1. corundum (Al$_{2}$O$_{3}$), point defect Mo$_{\mathrm{i}}$, charge +1, spin 1/2, about Ci symmetry, nucleus: Al with 6 O at 1.84 to 1.97 Å, 3.69 Å from the atom with the most spin, mean of 2 alike: r2SCAN on HSE06 geometries (remark: the isotropic part lacks core polarization) isotropic ²⁷Al HFCC 9.42 MHz, ²⁷Al anisotropic hyperfine constant b (A∥ = a + 2b) 0.84 MHz
2. AlN, C$_{\mathrm{N}}$–Zr$_{\mathrm{Al}}$, charge -1, spin 1/2, about Cs symmetry, nucleus: Al with 4 N at 1.86 to 1.91 Å, 3.01 Å from the atom with the most spin: DD-PBE0 on HSE06 geometries (remark: the isotropic part lacks core polarization) isotropic ²⁷Al HFCC 28.3 MHz, ²⁷Al anisotropic hyperfine constant b (A∥ = a + 2b) -0.41 MHz